First-principles data

[HSE06+D3] monoclinic Hf₂TiS₂Se₄ [C2/m, monoclinic]: computed energy band gap = 0.8 eV
[hybrid DFT (HSE06)] Ga2PSb [P3m1]: computed energy band gap = 0.0 eV
[DFT (r2SCAN)] W2SiN [P2]: computed energy band gap = 0.0 eV
[hybrid DFT (HSE06)] tetragonal YbPb [P4/mmm, tetragonal], (110) facet, t_film = 5.0 Å: computed energy band gap = 0.0 eV
[DFT (r2SCAN)] marcasite-type ruthenium dinitride, (100) facet, t_film = 8.1 Å: computed energy band gap = 0.0 eV
[DFT (LDA)] CuGeP₂, (110) surface slab, approximately 8 Å thick, indexed in the ordered unit cell, with Sb on the outermost P sites: computed energy band gap = 0.0 eV
[rev-vdW-DF2] tetragonal ordered Cs₀.₂₅K₀.₇₅NaSe₀.₅Te₀.₅ [I4mm, tetragonal]: computed energy band gap = 2.0 eV
[HISS] orthorhombic Y₂ScRh₃ [Cmmm, orthorhombic], (100) facet, t_film = 9.4 Å: computed energy band gap = 0.0 eV